Calculated properties

## tetragonal ZnAu2SiTe4 (I-4, No. 82), hydrogen in an interstitial position (H_i)
r2SCAN, against HSE06's band edges results
donor level below the CBM: 0.35 eV
defect acceptor level above the valence band edge: 0.24 eV
trap depth of the deepest defect level, relative to the nearest band edge: 0.24 eV
ΔE_form(H_i, q = +1) at the VBM: 1.32 eV

## trigonal ZnBe3Te4 (P3m1, No. 156), hydrogen in an interstitial position (H_i)
r2SCAN+rVV10, against HSE06's band edges results
donor level below the CBM: 2.15 eV
defect acceptor level above the valence band edge: 0.31 eV
trap depth of the deepest defect level, relative to the nearest band edge: 0.31 eV
ΔE_form(H_i, q = +1) at the VBM: 1.84 eV

## orthorhombic BaAg2SiSe4 (I222, No. 23), hydrogen in an interstitial position (H_i)
r2SCAN+rVV10, against HSE06's band edges results
donor level below the CBM: 1.16 eV
defect acceptor level above the valence band edge: 0.06 eV
trap depth of the deepest defect level, relative to the nearest band edge: 0.06 eV
ΔE_form(H_i, q = +1) at the VBM: 1.81 eV

## triclinic Hf7TiO16 (P1, No. 1), nickel in an interstitial position (Ni_i)
r2SCAN, against HSE06's band edges results
donor level below the CBM: 0.86 eV
trap depth of the deepest defect level, relative to the nearest band edge: 2.05 eV

## orthorhombic Ag2ZrSiO5 (Pnma, No. 62), substitutional nitrogen impurity at the oxygen site (N_O)
r2SCAN, against HSE06's band edges results
donor level below the CBM: 1.88 eV
defect acceptor level above the valence band edge: 1.66 eV
trap depth of the deepest defect level, relative to the nearest band edge: 1.24 eV
defect emission peak energy: 1.04 eV
classical capture barrier: 0.43 eV

## tetragonal Zn3Te2Se (I-4m2, No. 119), hydrogen in an interstitial position (H_i)
r2SCAN, against HSE06's band edges results
donor level below the CBM: 0.88 eV
defect acceptor level above the valence band edge: 1.17 eV
trap depth of the deepest defect level, relative to the nearest band edge: 0.88 eV
ΔE_form(H_i, q = +1) at the VBM: 0.96 eV

## tetragonal AgCuZnSiTe4 (I-4, No. 82), hydrogen in an interstitial position (H_i)
r2SCAN, against HSE06's band edges results
donor level below the CBM: 0.84 eV
defect acceptor level above the valence band edge: 0.47 eV
trap depth of the deepest defect level, relative to the nearest band edge: 0.47 eV
ΔE_form(H_i, q = +1) at the VBM: 1.29 eV

## monoclinic LaYO2(O2) (Cm, No. 8), substitutional nitrogen impurity at the oxygen site (N_O)
r2SCAN, against HSE06's band edges results
donor level below the CBM: 3.58 eV
defect acceptor level above the valence band edge: 2.77 eV
classical capture barrier: 0.57 eV
peak position of the acceptor luminescence band: 1.62 eV

## Ca5Zn3Ge4O16 (P-1), Co on Ca's site
r2SCAN, against HSE06's band edges results
donor level below the CBM: 2.84 eV
deepest-level depth for Co: 1.76 eV

## Ag3TaTe3Se (Pmn21), interstitial H
r2SCAN, against HSE06's band edges results
donor level below the CBM: 0.87 eV
trap depth of the deepest defect level, relative to the nearest band edge: 0.34 eV
defect acceptor level above the valence band edge: 0.34 eV
ΔE_form(H_i, q = +1) at the VBM: 1.26 eV

## Mg4Zn3O7 (C2/m), interstitial H
r2SCAN, against HSE06's band edges results
donor level below the CBM: 0.28 eV
trap depth of the deepest defect level, relative to the nearest band edge: 0.28 eV
defect acceptor level above the valence band edge: 3.81 eV
defect formation energy of the +1 hydrogen interstitial at the valence band edge with respect to gaseous H2: -0.39 eV

## InAlO3 (Pna21), interstitial H
a hydrogen-like model (on r2SCAN's band mass) results
remark: a hydrogen-like estimate
donor level below the CBM: 0.03 eV
trap depth of the deepest defect level, relative to the nearest band edge: 0.03 eV

## tetragonal LiMg2AgAs2 (I-42d, No. 122), hydrogen in an interstitial position (H_i)
r2SCAN+rVV10, against HSE06's band edges results
donor level below the CBM: 0.63 eV
defect acceptor level above the valence band edge: 0.73 eV
trap depth of the deepest defect level, relative to the nearest band edge: 0.63 eV
ΔE_form(H_i, q = +1) at the VBM: 1.32 eV

## argyrodite (Ag8GeS6), hydrogen in an interstitial position (H_i)
a hydrogen-like model (on r2SCAN's band mass) results
remark: a hydrogen-like estimate
donor level below the CBM: 0.01 eV
trap depth of the deepest defect level, relative to the nearest band edge: 0.01 eV

## La2Pd2O7 (Fd-3m), N on O's site
r2SCAN, against HSE06's band edges results
donor level below the CBM: 1.08 eV
trap depth of the deepest defect level, relative to the nearest band edge: 0.96 eV

## tetragonal ZnBeO2 (P4_12_12, No. 92), gold in an interstitial position (Au_i)
a hydrogen-like model (on r2SCAN's band mass) results
remark: a hydrogen-like estimate
donor level below the CBM: 0.08 eV